First-principles data

| Formula | Symmetry | Case | Functional | Result | measured |
|---|---|---|---|---|---|
| ordered In0.25Al0.75P | P-43m, #215 | substitutional iron impurity at the aluminum site (Fe_Al) | the study of a defect (r2SCAN, along one configuration coordinate) | full width at half height of the defect luminescence band at 300 K 0.17 eV | - |
| NbHTe2 | P63/mmc, #194 | - | r2SCAN+rVV10 | net magnetization 0.00 μB/atom | - |
| K2Ti8O17 | C2/m, #12 | - | r2SCAN+U | shear modulus 49 GPa; E-modulus 128 GPa | - |
| Ti6ZnSn | P-6m2, #187 | - | PBEsol | net magnetization 0.00 μB/atom | - |
| MnNi4Al3 | Im-3m, #229 | - | r2SCAN | net magnetization 0.00 μB/atom | - |
| Ba3Ga4O9 | R-3m, #166 | - | r2SCAN | calculated density 6.81 g cm⁻³; ΔE vs. competing phases 177 meV atom⁻¹; cohesive energy 5.04 eV per atom | - |
| monoclinic digallium trisulfide | - | - | G₀W₀@r2SCAN | calculated E_g^QP (G₀W₀) 3.38 eV | optical gap 3.44 eV (α, monoclinic) |
| NdIrSi3 | I4mm | - | r2SCAN | calculated density 7.89 g cm⁻³; ΔE vs. competing phases -39 meV atom⁻¹; DOS at E_F 0.27 per eV per atom | - |
| CaNi2Al5 | Immm, #71 | - | r2SCAN | formation enthalpy -0.51 eV per atom | - |
| Fe5Ir | Cmmm, #65 | (011) face | r2SCAN | E_surf 2.71 J/m² | - |
| Sc15W16SbN48 | P1, #1 | NSP calculation | r2SCANh | mean atomic volume 11.6 A^3/atom | - |
| pyrite-type platinum dinitride | - | - | r2SCAN | electron density-of-states effective mass 4.03 m₀; m*_DOS,h 1.94 m₀; minimum energy separation to the next conduction band for states near the CBM 0.00 eV; minimum directional electron effective mass 0.60 m₀; effective electron mass m_n* in the direction of largest mass 0.60 m₀; abs(E_c↑ − E_c↓) 0.00 eV | - |
| B8 baria | - | - | the study of doping limits (r2SCAN, against HSE06's band edges) | n-type doping limit below the CBM -0.40 eV; p-type Fermi level limit above E_v 0.14 eV | - |
| ScTa4C4 | I4/m, #87 | (110) face | r2SCAN | E_surf 2.50 J/m² | - |
| RbLaW2O8 | C2/m | - | r2SCAN | calculated density 6.77 g cm⁻³; ΔE vs. competing phases -27 meV atom⁻¹; cohesive energy 6.36 eV per atom | - |
| Zr10In3Sn3 | P-62m | - | r2SCAN+rVV10, Reuss's bound at 300 K | B_R (300 K, r2SCAN) 106.3 GPa | - |